Calculated properties

compound & symmetry & theory & average ħω_LO [meV] \\
\hline
Ca$_{2}$PbO$_{4}$ & Pbam & DFT (r2SCAN) & 61 \\
β-Na$_{2}$S$_{2}$ & - & DFT (r2SCAN) & 28 \\
CuScOTe & P4/nmm & DFT (r2SCAN) & 30 \\
ordered In$_{0.125}$Ga$_{0.875}$N & Cm & DFT (r2SCAN) & 88 \\
SrGa$_{2}$Te$_{4}$ & I422 & r²SCAN+rVV10 and r²SCAN & 20 \\
calciotantite (CaTa$_{4}$O$_{11}$) & - & DFT (r2SCAN) & 80 \\
Na$_{2}$CdSnS$_{4}$ & I-4 & r²SCAN+rVV10 and r²SCAN & 33 \\
FeTa$_{2}$S$_{6}$ & Cm & r²SCAN+rVV10 and r²SCAN & 28 \\
Tb$_{3}$Cu$_{3}$Sb$_{4}$ & I-43d & DFT (r2SCAN) & 15 \\
La$_{4}$N$_{2}$S$_{3}$ & Pnnm & DFT (r2SCAN) & 45 \\
red ZnP$_{2}$ & - & DFT (r2SCAN) & 33 \\
Y2ScSbO7 & Imma & DFT (r2SCAN) & 66 \\